Simulation summary

Ca$_{2}$PCl in R$\bar{3}$m was studied in PBEsol, where its formation enthalpy equals -1.7 eV per atom.